First-principles data

- rock-salt magnesia, K_Mg defect: hybrid DFT (HSE06) (remark: a charge may not be stable; a further charge may be stable; not checked against measurements) highest thermodynamically stable charge state 1 e
- InAl3As4 [P-43m], Cd on Al's site, an ordered alloy: DD-RSH-CAM (remark: a further charge may be stable; this method missed its lab check) highest thermodynamically stable charge state 0.00 e, minimum stable charge state -1 e
- Mg3CdTe4 [P-43m], C_Cd defect, an ordered alloy: DD-RSH-CAM (remark: a further charge may be stable) highest thermodynamically stable charge state 2 e, minimum stable charge state -2 e
- HZO (HfZrO4) [Cmmm], Ce_Hf defect: hybrid DFT (HSE06) (remark: a charge may not be stable; a further charge may be stable; not checked against measurements) highest thermodynamically stable charge state 0.00 e
- rhombohedral Sb2Te3 [R-3m], Co on Sb's site: DD-RSH-CAM (remark: a further charge may be stable; this method missed its lab check) highest thermodynamically stable charge state 0.00 e, minimum stable charge state -1 e
- Ga7AlAs8 [F-43m], Co_Al defect, an ordered alloy: r2SCAN with HSE06 band edges (remark: this method missed its lab check) highest thermodynamically stable charge state 0.00 e, minimum stable charge state -1 e
- Al4Sb3As [P-43m], Na_i defect, an ordered alloy: DD-RSH-CAM (remark: a lower state may be missing; this method missed its lab check) highest thermodynamically stable charge state 1 e, minimum stable charge state 0.00 e
- 2H-molybdenum ditelluride, Cr_i defect: r2SCAN+rVV10 with HSE06 band edges (remark: a lower state may be missing; a further charge may be stable) highest thermodynamically stable charge state 2 e, minimum stable charge state -1 e